Formula	Symmetry	Functional	Remark	Result
hafnium monosulfide (HfS)	I4_1md	DFT (PBEsol)	-	volume 16.6 Å³ per atom
Ag4AuSc5	P4/mmm	PET-OMat-S (machine-learned potential)	without LO-TO splitting	highest Γ-point phonon frequency 209 1/cm